Compound & Case & Method & Remark & non-dissociative adsorption energy (negative if bound) [eV] \\
\hline
amorphous SiO2 with 4.1 OH per nm² & bis(cyclopentadienyl)ruthenium adsorbed on a full inhibitor layer of bis(dimethylamino)dimethylsilane (bound by SiMe2(NMe2)2 + H* → SiC4H12N* + C2H7N; 2.1 per nm²), less one molecule per cell,, 1.45 nm² cell & r2SCAN+rVV10 & not checked against measurements; one patch of a glass that a learned potential made; the reference layer relaxed to a lower form; the slab has a lower form & -0.69 \\
clean W(110) surface & tetrakis(dimethylamido)hafnium adsorbed on a full inhibitor layer of pyrrole (bound by pyrrole → C4H4N* + ½ H2; 4.7 per nm²), less one molecule per cell,, supercell area of 1.48 nm² & optB88-vdW//r2SCAN+rVV10 & not checked against measurements & -1.32 \\
non-crystalline Si₃N₄ with 4.3 surface NH₂ and 4.3 surface NH per square nanometer & MoO2Cl2 adsorbed on a full inhibitor layer of trichloro(propyl)silane (bound by Si(nPr)Cl3 + H* → SiC3H7Cl2* + HCl; 2.6 per nm²), supercell area of 1.16 nm² & optB88-vdW//r2SCAN+rVV10 & not checked against measurements; one patch of a glass that a learned potential made; the slab has a lower form & -0.67 \\
bare Ru(0001) & HfCl4 adsorbed on a full inhibitor layer of ethanethiol (bound by EtSH → C2H5S* + ½ H2; 6.3 per nm²), 1.57 nm² cell & r2SCAN+rVV10 & not checked against measurements & -0.41 \\